Formula; Case; Method; Remark; Result
amorphous 1:4:1 indium-gallium-zinc oxide; "O atom (bonded to 3 Ga; 2.59 Å from the defect) at an O vacancy holding one H (charge -1; as H on metal; the missing O was bonded to 1 In and 3 Ga; nearest metals Ga at 1.8 Å, Ga at 2.0 Å, In at 2.5 Å, Ga at 2.5 Å and Ga at 3.1 Å)"; LAK on r2SCAN geometries; "such values missed their lab check; a learned potential made the glass; metals trap two of the electrons, and in HSE06 such forms are almost never as stable as charge +1"; quadrupole coupling C_Q of ¹⁷O 4.89 MHz
amorphous In-Zn mixed oxide with a molar In-to-Zn ratio of 5:1; "O atom (bonded to 4 In; 3.60 Å from the defect) at an O vacancy (charge 0; the missing O was bonded to 3 In; nearest metals In at 1.5 Å, In at 1.9 Å, In at 2.7 Å, In at 2.8 Å and Zn at 2.9 Å)"; LAK on r2SCAN geometries; "such values missed their lab check; a learned potential made the glass"; quadrupole coupling C_Q of ¹⁷O 1.85 MHz
amorphous In-Ga-Zn oxide (In:Ga:Zn = 3:2:1); O atom (bonded to 3 In at 2.08 to 2.27 Å), defect-free, quenched sample 7; LAK on r2SCAN geometries; "such values missed their lab check; a learned potential made the glass"; quadrupole coupling C_Q of ¹⁷O 3.76 MHz
amorphous In-Ga mixed oxide with a molar In-to-Ga ratio of 1:5; "O atom (bonded to 1 In and 2 Ga; 2.76 Å from the defect) at an O vacancy holding one H (charge +1; as H on metal; the missing O was bonded to 1 In and 2 Ga; nearest metals Ga at 1.6 Å, In at 2.3 Å, Ga at 2.7 Å, Ga at 2.9 Å and Ga at 3.2 Å)"; r²SCAN; "such values missed their lab check; a learned potential made the glass; includes a lasting rearrangement of the glass"; "quadrupole coupling C_Q of ¹⁷O -4.79 MHz; field-gradient asymmetry η 0.72"